crystal  symmetry  system  theory  remark  surface formation energy [J m⁻²]
orthorhombic titanium silicide (TiSi)  Cmmm, no. 65  (100) face, 9.1 Å thick film  SevenNet-l3i5 (machine-learned potential)  -  1.39
fcc Ir  Fm3̄m, no. 225  (110) face, 8.1 Å thick film  MEAM (force field)  -  3.06
monoclinic SnGe₂STe₂  Cm, no. 8  (010) face, 4.2 Å thick film  LDA  doubtful: it includes the strain energy of another functional's geometry  0.35
LaCuOSe  P4/nmm  (100) surface, 4.1 Å film  PBE  -  0.57
zinc-blende GaN  -  (110) face, 9.5 Å thick film  PBE  doubtful: it includes the strain energy of another functional's geometry  1.82
monoclinic ordered PdGe₀.₅Si₀.₅  P2₁, no. 4  (100) face, 4.9 Å thick film  r2SCAN  doubtful: it includes the strain energy of another functional's geometry  0.58
AuAg3  P63/mmc  (0001) surface, 11.8 Å film  EAM (force field)  -  0.94
Pd2AuSn2  P3m1  (11-20) surface, 6.7 Å film  PET-MAD-S 1.6 (machine-learned potential)  -  0.90
tetragonal titanium ruthenium oxide (TiRuO₄)  I4₁md, no. 109  (110) face, 4.6 Å thick film  r2SCAN  doubtful: it includes the strain energy of another functional's geometry  1.43
orthorhombic Ga₂BAsSb₂  Imm2, no. 44  (100) face, 4.0 Å thick film  PBEsol  -  0.45
HfZrO4  P21  (100) surface, 10.2 Å film  WC  doubtful: it includes the strain energy of another functional's geometry  1.72
monoclinic molybdenum phosphide (MoP₂)  C2/m, no. 12  (100) face, 3.7 Å thick film  LDA  doubtful: it includes the strain energy of another functional's geometry  1.86